HSE06 hybrid DFT gives BSeCl (C2/m) a computed energy gap of 2.89 eV. r2SCAN+rVV10 predicts that Ac3Bi2Te (Immm) has a computed energy gap of 0.00 eV. r2SCAN+rVV10 predicts that WMoTe2Se2 (P-3m1) has a computed energy gap of 0.74 eV. r2SCAN meta-GGA gives SrRhPF (P4/nmm) a computed energy gap of 0.00 eV.